Calculated properties

beta-germanium(IV) nitride / MS0 / theoretical band-gap energy 2.6 eV
ZnAl₂ZrN₄ (Pm) / LAK / theoretical band-gap energy 3.2 eV
Ge₃SSe₅ (P31m) / HSE06+D3(BJ) / theoretical band-gap energy 0.5 eV
In₃AlP₂Sb₂ (Cmm2) / DFT-PBEsol (remark: doubtful: the gap is so narrow that the bands may be crossed or inverted) / theoretical band-gap energy 0.1 eV